AuGe4P2 in C2/m
functional: r²SCAN
density ρ: 6.561 g/cm³
mean nearest-neighbour distance: 2.408 Å
length of lattice vector a: 13.53 Å
cell parameter along the b axis: 3.538 Å
cell length c: 6.267 Å
lattice parameter β (conventional cell): 112.0 degrees

MnIrCoAl in P4_222, No. 93
functional: r²SCAN
density ρ: 10.79 g/cm³
mean nearest-neighbour distance: 2.545 Å
length of lattice vector a: 5.895 Å
cell length c: 5.899 Å

W11Ru in Immm, No. 71
functional: r²SCAN
density ρ: 18.59 g/cm³
mean nearest-neighbour distance: 2.728 Å
length of lattice vector a: 4.469 Å
cell parameter along the b axis: 6.335 Å
cell length c: 13.39 Å
mean first-shell distance ⟨R⟩ for the W site: 2.860 Å

Pt2NiZn in Pmmm, spins alternating (100) planes
functional: r²SCAN
density ρ: 15.55 g/cm³
mean nearest-neighbour distance: 2.641 Å